DFT results

formula; symmetry; functional; volume [Å³/atom]
Sr₂FeH₆; Fm3̄m; MACE-MPA-0 (machine-learned potential); 11.3